Simulation summary

| formula | system | method | remark | Fermi-level-independent charge state within the band gap of Si [e] |
|---|---|---|---|---|
| N DB (two Si backbonds) + F near the Si₃N₄/Si(001) interface | within non-crystalline Si₃N₄, 4.4 Å from interface no. 1 | DFT-r2SCAN | one site in one model; shallow levels aren't counted; a lower structure may be missing | 0.00 |
| interstitial O near the interface of HfSiO4 on Si(001) | 0.5 Å into the Si from interface 2, the lower (001) face of Si against HfSiO4, bonded to 3 Si at charge +2, bonded to 2 Si at charge -2 | DFT-r2SCAN | one site in one model; shallow levels aren't counted | 0.00 |
| Hf on Si's site near the interface of Hf0.5Zr0.5O2/SiO2 on Si(001) | 1.5 Å into the amorphous SiO2 from interface 2, the first interface of SiO2 with Hf0.5Zr0.5O2, at a site bonded to 4 O | TASK | one site in one model; shallow levels aren't counted | 0.00 |
| O vacancy with added 2 H near the interface of SiO2 on Si(001) (model 3) | within non-crystalline SiO₂, 5.6 Å from interface no. 1 | DFT-HSE06 | one site in one model; shallow levels aren't counted; includes a wider rearrangement of the stack | 0.00 |
| a Si vacancy with added 4 H near the interface of Si4O5N2 on Si(001) | 1.0 Å into the Si from interface 1 | TASK | one site in one model; shallow levels aren't counted | 0.00 |